Simulation summary

- β-Si3N4 in P63/m, Cr on Si's site, charge -1, spin 3/2, about Cs symmetry, nucleus: N with 2 Si at 1.70 Å and 1 Cr at 1.89 Å, 1.89 Å from the atom with the most spin: PBEsol on HSE06 geometries isotropic hyperfine parameter A_iso of ¹⁴N -4.67 MHz, dipolar hyperfine coupling T of ¹⁴N (A∥ = A_iso + 2T) -0.29 MHz, e²Qq/h (¹⁴N) -1.34 MHz, Voronoi spin population of the atom 0.034 electrons
- GaN, Ti_i, charge +2, spin 1, about C3v symmetry, nucleus: N with 4 Ga at 1.98 to 2.02 Å and 1 Ti at 2.34 Å, 2.34 Å from the atom with the most spin, mean of 3 alike: DD-PBE0 on HSE06 geometries isotropic hyperfine parameter A_iso of ¹⁴N 3.10 MHz, dipolar hyperfine coupling T of ¹⁴N (A∥ = A_iso + 2T) 0.87 MHz, e²Qq/h (¹⁴N) 0.62 MHz, Voronoi spin population of the atom 0.044 electrons